compound, symmetry, theory, result
PtAg intermetallic, "P63/mmc, no. 194", PBEsol, cell volume per atom 16 Å^3/atom
VSnTe4 (vanadium tin telluride), "P2/m, no. 10", PBE+D3(BJ), magnetization M 0.0 μB/atom